At the r²SCAN level, diffusion of the Al vacancy along the Σ7 (321)[-111] symmetric tilt grain boundary in CsCl-type NiAl (remark: not checked against measurements) shows an energy change on moving the defect from bulk NiAl to the boundary (negative if energetically favourable) of -0.51 eV.